Computed values

According to r2SCAN+rVV10, one Ta atom on free-standing pristine monolayer 1H-WSe2 (remark: this method missed its lab check; the highest hop lies on one face, not in the crossing) has an ETS − E_free atom for penetration through the sheet of -1.58 eV and a transition-state energy for passing through the sheet, relative to bulk Ta of 6.73 eV. At the r2SCAN+rVV10 level, single V adatom on a free-standing pristine 1H-MoSe2 monolayer (remark: this method missed its lab check; the top is a crossing of two electronic states) shows an ETS − E_free atom for penetration through the sheet of -0.75 eV and a transition-state energy for passing through the sheet, relative to bulk V of 4.16 eV.